Computed values

Crystal, Space group, Method, Total magnetic moment per atom [μB/atom]
V3Te4, C2/m, r2SCAN meta-GGA, 1.00
MgMnO4, C2221, r2SCAN+U, 0.17
KNiPO4·H2O, Pmn2_1, r2SCAN+U, 0.00
La5Ge2C2, Pbam, r2SCAN meta-GGA, 0.00
Fe2O2(TeO3), P21/c, r2SCAN+U, 0.00
CuAs2O6, C2/m, r2SCAN meta-GGA, 0.00
Ba2Ag(PO4)2, C2/m, r2SCAN meta-GGA, 0.00
CaFe3O(PO4)3, P2_1/m, r2SCAN+U, 0.25
Ba2Mn3Sb2O2, I4/mmm, r2SCAN meta-GGA, 0.00
YbRh3B2, P6/mmm, r2SCAN meta-GGA, 0.00
melilite-type Ba2FeGe2O7, -, r2SCAN+U, 0.00
Ag6SiF12, R-3, r2SCAN meta-GGA, 0.11
Sr2LaCu2GaO7, Ima2, r2SCAN meta-GGA, 0.00
NiS2F2, P-1, r2SCAN+rVV10, 0.00
G-phase MnAl12, -, r2SCAN meta-GGA, 0.00
Ba2WF8, C2/m, r2SCAN+U, 0.18
MnPt3O8, R-3m, r2SCAN+rVV10, 0.00
Co10Ge3O16, R-3m, r2SCAN+U, 0.41
Rb2NaTiF6, Immm, r2SCAN+U, 0.10
σ-nickel diphosphate, -, r2SCAN+U, 0.00
Ca2Co2B2P4O16(OH)2·4H2O, P-1, r2SCAN+U, 0.07
GdBi4O8, Cm, r2SCAN meta-GGA, 0.00
IrO(PO4), C2/c, r2SCAN meta-GGA, 0.16
Cr(SO4)F, C2/c, r2SCAN+U, 0.00
LaCoIrO6, P312, r2SCAN+U, 0.00
BaCoOS, Cmcm, r2SCAN meta-GGA, 0.00
FeS6F2, P-1, r2SCAN+rVV10, 0.00
GdH3, P-3c1, r2SCAN meta-GGA, 0.00
salesite copper(II) hydroxide iodate, -, r2SCAN+rVV10, 0.00
ScWO4, Cmmm, r2SCAN+U, 0.00
MnIn2F6, P-1, r2SCAN+U, 0.00
MnSnF4, P-1, r2SCAN+U, 0.00